{"formula": "zinc-blende GaAs", "sg": "F-43m", "case": "Te on As's site next to interstitial H, charge 0, atom: Ga with 1 H at 1.62 Å and 3 As at 2.43 Å, 1.6 Å from the defect", "xc": "PBEsol ΔSCF on r2SCAN geometries", "remark": "such values missed their lab check, which had only other elements; one k-point can split like atoms by about 0.3 eV", "core-level Ga 2p binding-energy shift (relative to the perfect crystal) [eV]": -0.43}